Crystal & Symmetry & Case & Functional & Remark & Net spin moment of the cell [μB] & Largest spin moment on one atom [μB] \\
\hline
KNaCdSnS$_{4}$ & I-4, no. 82 & substitutional gold on the cadmium site (Au$_{\mathrm{Cd}}$), 1/4 substitution & r2SCAN+D3(BJ)-ATM & - & 1 & 0.316 \\
InMnVF$_{6}$ & P312, no. 149 & neutral oxygen interstitial (O$_{\mathrm{i}}$), 27 atoms per supercell & TASK & - & 19 & 4.675 \\
Ga$_{4}$Al$_{2}$P$_{3}$Sb$_{3}$ & P3m1, no. 156 & substitutional zinc on the gallium site (Zn$_{\mathrm{Ga}}$) (site 4 of 4), 1/12 substitution & hybrid DFT (HSE06) & doubtful & 0.000 & 0.065 \\
Ba2LaRuO6 & R-3, rhombohedral & Ta_Ba, on 1 of 6 sublattice sites & mTASK & - & 6 & 1.760 \\
MgAuF$_{5}$ & P-1, no. 2 & neutral fluorine monovacancy (V$_{\mathrm{F}}$) (site 1 of 3), 28 atoms per supercell & WC & doubtful: a missing or small moment may come from starting with too little spin, or none & 0.000 & 0.000 \\
InAl$_{2}$As$_{2}$Sb & P3m1, no. 156 & neutral antimony monovacancy (V$_{\mathrm{Sb}}$) (next to 1 Al and 3 In), 48 atoms per supercell & DFT (PBEsol) & doubtful: the moment doesn't fit the electron count, so bands are partly filled on this k-mesh & 0.742 & 0.071 \\
SrZrO$_{3}$ & C2/m, no. 12 & neutral strontium monovacancy (V$_{\mathrm{Sr}}$), 40 atoms per supercell & MS-B86bl & doubtful: the moment doesn't fit the electron count, so bands are partly filled on this k-mesh & 1.085 & 0.220 \\
CsNaHgTe2 & C2/m & As substituting for Te, 1 in 12 & BLYP & - & 1 & 0.333 \\
Sr2CaO3 & Fddd & Na substituting for Ca, 1 in 4 & BLYP & - & 0.910 & 0.114 \\
matlockite-type CaFCl & - & substitutional oxygen on the chlorine site (O$_{\mathrm{Cl}}$), doped at 1 in 8, biaxially strained by +1.2% in the (001) plane & DFT-LDA & - & 1 & 0.934 \\
Ba4CaF10 & I4/m & neutral F vacancy (7-fold site), 30-atom cell & r2SCAN+D3(BJ)-ATM & - & 1 & 0.042 \\
Cu$_{2}$SiS$_{3}$ & Cmc2$_{1}$, no. 36 & substitutional cobalt on the silicon site (Co$_{\mathrm{Si}}$), dopant: Co, 16.7% & DFT (r2SCAN) & doubtful: the moment doesn't fit the electron count, so bands are partly filled on this k-mesh & 2.369 & 2.099 \\
LiFeO$_{3}$ & R-3, no. 148 & neutral hydrogen interstitial (H$_{\mathrm{i}}$), 40 atoms per supercell & TASK & - & 1 & 3.219 \\
AgAlSSe & I2$_{1}$2$_{1}$2$_{1}$, no. 24 & substitutional magnesium on the aluminum site (Mg$_{\mathrm{Al}}$), 1/8 substitution & DFT (r2SCAN) & doubtful: the moment doesn't fit the electron count, so bands are partly filled on this k-mesh & 0.678 & 0.071 \\
double perovskite Sr$_{2}$AlTaO$_{6}$ & Fm-3m, no. 225 & substitutional arsenic on the oxygen site (As$_{\mathrm{O}}$), 1/24 substitution & SOGGA11 & - & 1 & 0.273 \\
Ba2MgB2O6 & R-3m & Si substituting for B, 25% Si & AM05 & - & 1 & 0.066 \\